formula	system	theory	remark	transition-state energy relative to the separately adsorbed reactants [eV]
reaction Ru(C2H5)Cp(CO)2* + H* → Ru(C2H5)(CO)2* + CpH* on Ru(0001) precovered with 10.1 H per nm²	surface cell area 1.59 nm²	RPBE//rev-vdW-DF2	the layer rearranges into a higher form than its reference, and a lower one may exist; the search may have missed a lower arrangement of the layer; a lower path, on which other bonds change too, may exist; only an estimate, as no saddle converged	1.56
surface step CH$_3$CN* + O* → CH$_2$CN* + OH* on the (110) face of molybdenum	-	r2SCAN+rVV10//rev-vdW-DF2	the same calculation in rev-vdW-DF2 missed its lab check	1.93